Calculated properties

amorphous SiO2 bearing 4.1 silicon-bound CH3 groups per square nanometer, C atom (bonded to 3 H and Al; one of 3 alike) of intact adsorbed AlMe3, at a coverage of 0.69/nm²
functional: r2SCAN on r2SCAN+rVV10 geometries
remark: one small patch, and a learned potential made the glass; at best metastable, as a reacted form is lower
Bader effective charge of carbon in the ground state: -0.69 e
final-state partial charge on C from Bader analysis, including the charge of the core hole: -1.33 e
Bader electrons gained by the adsorbate upon core-hole creation (overestimates the charge transfer): 0.06
CLS_max − CLS_min for C 1s over like atoms (initial state): 0.13 eV

free-standing (101) slab of tetragonal (P42/nmc) Hf0.5Zr0.5O2 with 5 cation layers, indexing cell 3.6 × 3.6 × 5.2 Å, alternate-plane Hf/Zr order, substitution per face: 4 NH for O per 45 Å²
functional: one-shot HSE06 on r2SCAN+rVV10 orbitals and geometries
remark: not checked against measurements
surface energy γ (mean of both faces, relative to the crystal and free NH3 and H2O at 0 K): 2.65 J m⁻²
excess energy over the bulk monoclinic (P21/c) polymorph and free NH3 and H2O molecules at 0 K: 872.1 meV per cation
energy of the parent bulk crystal relative to the bulk monoclinic (P21/c) phase: 125.9 meV per cation
substitution energy relative to the clean slab, per O replaced by NH, with NH3 as reactant and H2O as by-product (negative if exothermic): 1.035 eV

vacant O site in amorphous InGaZnO4 (3 K/ps quench), 168-atom supercell, sample 2
functional: HSE06
remark: a learned potential made the glass; not checked against measurements; corrected for the glass's own relaxation
long-range diffusion barrier relative to the most stable site, q = +2: 1.67 eV

amorphous In-Ga-Zn oxide (In:Ga:Zn = 1:1:4), Zn atom (bonded to 4 O; 2.64 Å from the defect) at interstitial H (charge -1; as a hydroxyl; nearest metals Ga at 2.5 Å, Zn at 2.6 Å, Zn at 2.6 Å, In at 2.6 Å and Zn at 2.7 Å)
functional: r2SCAN
remark: such values missed their lab check; a learned potential made the glass; it may ionize in a larger cell; metals trap two of the electrons, and in HSE06 such forms are almost never as stable as charge +1; the sign means little, as η is near 1
⁶⁷Zn quadrupole coupling constant (C_Q): 23.9 MHz
η (EFG): 0.96

OH-terminated amorphous Al2O3 (7.2 OH nm⁻²), reaction HfCl4 → HfCl3* + Cl*, surface cell area 1.11 nm²
functional: ωB97M-V//r2SCAN+rVV10
remark: not checked against measurements; one patch of a glass that a learned potential made; other bonds change too; the product is barely a minimum; the slab has a lower form
reaction energy with the products still adsorbed, referenced to the separated reactants: -2.68 eV

copper (100) surface, bare before adsorption, with 3.9 × 10¹⁴ H atoms/cm² adsorbed, 1.01 nm² supercell
functional: r2SCAN+rVV10
mean net atomic charge (Bader) of added H with 4 Cu neighbors: -0.30 e
⟨d(H–Cu)⟩ for added H bonded to 4 Cu: 1.862 Å

bare TiN(100) slab, reaction C6H6N* + H2 → aniline + H* at a full inhibitor layer of aniline (bound by aniline → C6H6N* + ½ H2; 4.5 per nm²), 1.78 nm² periodic slab, gas held at 10 Pa
functional: transition-state theory on optB88-vdW//r2SCAN+rVV10
remark: r2SCAN+rVV10 missed its lab check on layers' densities and losses
log10 of the net rate per site in s⁻¹ at 150 °C, ignoring competing reactions: -14.8
log10 of the net rate per site in s⁻¹ at 250 °C, ignoring competing reactions: -10.4
log10 of the net rate per site in s⁻¹ at 350 °C, ignoring competing reactions: -7.5
log10 of the net rate per site in s⁻¹ at 450 °C, ignoring competing reactions: -5.4

H3PO4-promoted Si–O bond cleavage by water in the aluminum silicate cluster Si(OH)3-OAl(OH)2(H2O) in aqueous solution, microsolvated by 3 extra waters, 1 mol/L etchant, associative route
functional: r2SCAN-D4/SMD//B3LYP-D4
remark: this method missed its lab check; the change with temperature is unreliable; the metal has fewer neighbors than in many solids, so may react far more easily than its film; the metal may hold too few waters; forms with a further bridge, which can be much lower, were left out
log10 of the per-bond transition state theory rate in s⁻¹ at 80 °C in 1 M etchant: 1.4
log10 of the per-bond transition state theory rate in s⁻¹ at 160 °C in 1 M etchant: 3.5

amorphous In-Ga-Zn-O (In:Ga:Zn = 1:2:1), O atom (bonded to 3 Ga and 1 Zn; 2.64 Å from the defect) at an O vacancy holding one H (charge +1; as H on metal; the missing O was bonded to 3 Ga; nearest metals Ga at 1.9 Å, Ga at 2.3 Å, Ga at 2.3 Å, Zn at 2.5 Å and Ga at 3.4 Å)
functional: r2SCAN
remark: not checked against measurements; a learned potential made the glass; without the cell's charged background, about 0.2 eV higher per unit of positive charge; with the core hole its sign may differ
initial-state O 1s core-level binding energy shift relative to the O average in the defect-free film: -0.16 eV
O 1s binding energy shift in the initial-state approximation, relative to the same atom without the defect: -0.11 eV

a free-standing (201) film of 7 cation layers cut from antipolar orthorhombic (Pbca) HfO2, indexed on a 10.0 × 5.2 × 5.0 Å cell, bare
functional: one-shot HSE06 on r2SCAN+rVV10 orbitals and geometries
remark: not checked against measurements; the k-mesh can miss a band edge
IP (average of both sides): 6.84 eV
mean electron affinity of the two faces: 1.52 eV
theoretical electronic band gap (counting any surface states): 5.31 eV

reaction MoHCp(CO)3(g) + 1/4 CH3CH(CH3)OH(g) → Mo(s) + 1/4 CH3C(CH3)O(g) + 13/8 CH2CHCCH(g) + 3/2 CO2(g)
functional: ωB97M-V with measured sublimation enthalpies
remark: this method missed its lab check
reaction enthalpy at 298 K: 2.11 eV

amorphous Ga-Zn oxide (Ga:Zn = 5:1), Ga atom (bonded to 4 O; to 5 O without the defect; 3.00 Å from the defect) at interstitial H (charge -1; as H on metal; nearest metals Ga at 1.6 Å, Ga at 2.5 Å, Ga at 2.8 Å, Ga at 3.0 Å and Ga at 3.3 Å)
functional: r2SCAN
remark: such values missed their lab check; a learned potential made the glass; usually not the lowest form at this charge
⁷¹Ga quadrupolar coupling constant C_Q: 17.9 MHz
η (EFG): 0.82

RuO(EtCp) adsorbed on Ru(10-11)
functional: rev-vdW-DF2
remark: this method missed its lab check
E_form using solid Ru and CH4, H2O and H2 gases as references: 5.00 eV

As substituting for Si at the Σ5 (310)[001] symmetric tilt grain boundary in diamond-cubic Si, most stable site, charge +1, one solute atom per 0.94 nm²
functional: r2SCAN
remark: no finite-size charge correction
solute-to-nearest-Si distance for the As solute: 2.39 Å
V_Voronoi of the As solute: 21.7 Å³

wurtzite GaN with Y on 8.33% of the cation sites, (0001) film at -1% biaxial strain, one quasi-random Ga44Y4N48 cell, uniform polarization reversal through the layered hexagonal structure
functional: r2SCAN
spontaneous polarisation along c, taken as half the switched charge: 130.9 μC/cm²

P21/c monoclinic ZrO2 with 6.25% Al and 6.25% Y cation-site substitution and 3.12% compensating O-site vacancies, fully relaxed Zr28Al2Y2O62 supercell, one special quasi-random structure
functional: r2SCAN+rVV10
mean Al charge state from Bader partitioning, positive for electron loss: 2.59 e
mean Zr charge state from Bader partitioning, positive for electron loss: 2.67 e
mean Y charge state from Bader partitioning, positive for electron loss: 2.24 e
mean O charge state from Bader partitioning, positive for electron loss: -1.36 e

electron-induced dipolar dissociation of gaseous Cl2O into Cl⁻ and ClO⁺
functional: ωB97M-V//ωB97X-D3(BJ)
remark: not checked against measurements
thermodynamic threshold energy at 0 K: 8.68 eV

tetragonal (P4mm) BaTiO3(001) sandwiched between RuO2-terminated SrRuO3(001) electrodes under short-circuit conditions, 25 cation layers, BaO-terminated, cubic perovskite SrRuO3 strained to match the film, abrupt interfaces, single domain
functional: LDA on r2SCAN+rVV10 geometries
remark: not checked against measurements; sensitive to spin; a band edge is near the Fermi level in r2SCAN+rVV10, so carriers may spill into the film
out-of-plane electric field in the film (negative when opposite to the polarization): -1.7 MV/cm

gaseous TaF5(OH2), name: aquapentafluorotantalum
functional: ωB97X-D3(BJ)
shortest Ta–F bond length (central atom to ligand): 1.849 Å
longest Ta–F distance from the central atom to a ligand: 1.886 Å
R_Ta–O: 2.270 Å
minimum F-Ta-F angle: 88 degrees
maximum F–Ta–F valence angle: 169 degrees
smallest ∠(F–Ta–O): 77 degrees

adsorbed CH3CH2CH3 on ε-TaN(10-11) (N termination)
functional: detailed balance with unit sticking on r2SCAN+rVV10//rev-vdW-DF2
remark: the same calculation in rev-vdW-DF2 missed its lab check on binding energies
lg(k_des/s⁻¹) at T = 200 °C: 7.8
lg(k_des/s⁻¹) at T = 300 °C: 9.2
lg(k_des/s⁻¹) at T = 400 °C: 10.1

elementary step WO2I* + * → WOI* + O* on tetragonal WSi2(112) with Si termination
functional: harmonic transition-state theory on rev-vdW-DF2
remark: this method missed its lab check on barriers; the surface itself rearranges; the saddle has no imaginary mode on a rigid slab
log10 of the reverse rate coefficient in s⁻¹ per surface site at 300 °C, for unit coverages of the reacting species: 3.5

Fe_3 cluster on 1L-WSe2, lowest-energy flat-lying configuration
functional: r2SCAN+rVV10
remark: the flat form isn't level
shortest Fe-Fe bond length in the cluster: 2.23 Å
nearest-neighbour distance to surface Se: 2.31 Å
cluster charge by Bader (QTAIM) partitioning: 0.72 e
net Hirshfeld spin moment of the cluster: 8.4 Bohr magnetons
cluster–substrate binding energy excluding the relaxation of the detached cluster (positive = bound): 1.81 eV

wurtzite ZnO, O vacancy adjacent to the O vacancy, M_tot = 1 μ_B at q = +1, M_tot = 0 μ_B at q = 0
functional: DD-r2SCAN
remark: one charge is never the lowest (negative U); the pair isn't bound at some charges; from an extrapolated curve; such barriers missed their lab check, and real ones can be far lower
classical e⁻ capture barrier (CCD curve crossing, q_initial = +1): 0.01 eV

C2H4 on Al/Rh-terminated RhAl(110)
functional: detailed balance with unit sticking on r2SCAN+rVV10//rev-vdW-DF2
remark: the same calculation in rev-vdW-DF2 missed its lab check on binding energies
lg(k_des/s⁻¹) at T = 200 °C: 3.3
lg(k_des/s⁻¹) at T = 300 °C: 5.5
lg(k_des/s⁻¹) at T = 400 °C: 7.0

bixbyite In2O3 (Ia-3), Zr on In's site next to a vacancy of In, charge -2, on the In site with 6 O at 2.18 Å and the In site with 6 O at 2.13 to 2.23 Å, atom: O with 3 In at 2.04 to 2.13 Å, 2.5 Å from the defect
functional: PBEsol ΔSCF on r2SCAN geometries
remark: such values missed their lab check
O 1s core-level shift relative to the perfect crystal: -1.43 eV

clean W(110), reaction Hf(NMe2)4 → Hf(NMe2)3* + NMe2* (Hf(NMe2)4 = tetrakis(dimethylamido)hafnium) at a full inhibitor layer of trimethoxy(propyl)silane (bound by Si(nPr)(OMe)3 → SiC5H13O2* + CH2O* + ½ H2; 2.0 per nm²), surface cell area 1.48 nm²
functional: optB88-vdW//r2SCAN+rVV10
remark: not checked against measurements; the inhibitors move aside, over an unknown barrier
apparent activation energy relative to the separated reactants: 0.72 eV
activation barrier from the adsorbed state: 1.81 eV
increase in TS energy caused by the inhibitor, relative to the uninhibited surface, each at its best site: 3.68 eV
reaction energy with the products still adsorbed, referenced to the separated reactants: -0.20 eV

RuSi (Pm-3m), C migration by the interstitial mechanism
functional: r2SCAN
remark: not checked against measurements
classical energy barrier to three-dimensional migration (no ZPE): 1.60 eV
ZPE-corrected migration barrier for 3D diffusion: 1.57 eV

the reaction Mo(NH2)(OH)* → Mo(NH2)* + OH* on Mo/N-terminated β-Mo2N(001)
functional: optB88-vdW//rev-vdW-DF2
remark: the same calculation in rev-vdW-DF2 missed its lab check; the program warned about an electronic state
energy barrier for the surface reaction from the adsorbed initial state: 1.52 eV

adsorbed CH3N on Rh(111)
functional: rev-vdW-DF2
smallest bond length between N of the adsorbate and Rh of the surface: 1.98 Å
intra-adsorbate C–H bond length: 1.10 Å
intra-adsorbate C–N bond length: 1.45 Å

Al3Nb (No. 139), substitutional Ni impurity at the Nb site, D0₂₂ phase
functional: r2SCAN
relaxation volume in a 256-site supercell: -5.8 Å³
distance from the point-defect atom to the closest aluminum atom: 2.62 Å
Q_Bader(Ni), defect atom: -1.06 e

N(CH3)2 ligand loss, Al(N(CH3)2)Cl2* → AlCl2* + N(CH3)2*, on the Al/Sc-terminated (111) face of Al3Sc
functional: rev-vdW-DF2
remark: this method missed its lab check
energy barrier for the surface reaction from the adsorbed initial state: 0.83 eV
E_TS relative to the gas-phase reactant: -1.20 eV

gaseous AlHF2
functional: rev-vdW-DF2//r2SCAN+rVV10
remark: only r2SCAN+rVV10 has a lab check's verdict
dimerization energy per dimer, negative if bound: -1.81 eV